DFT results

Q: What does MS2 give for GaPtTa in F$\bar{4}$3m, No. 216?
A: The CBM effective mass is 0.19 m_0.